According to PBE, NpPdSn (P-62m) has a magnetization M of 1.35 μB/atom.
According to r²SCAN, Gd3Pt4Si4 (Immm) has a computed bandgap of 0.00 eV.
At the r2SCAN+rVV10 level, Co2O2(SO4)·3H2O (P1) (spin polarisation off) shows a cell volume per atom of 9.2 Å3/atom.
At the r2SCAN+rVV10 level, KFe2S3 (Cmcm) shows a computed bandgap of 1.29 eV.
At the r²SCAN level, TiCuAu (Imm2) shows a calculated density of 11.33 g/cm3, an energy relative to competing phases of -5 meV atom⁻¹, an E_coh per atom of 4.32 eV/atom and a DOS at the Fermi level of 0.34 per eV per atom.
According to PBE, RbAsO2 (Pbcm) has a magnetization M of 0.00 μB/atom.
According to HSEsol, YInSe2 (Amm2) has a formation energy from the elements of -1.40 eV/atom.
According to PBE, Ga2SiSe (I-42d) has a magnetization M of 0.00 μB/atom.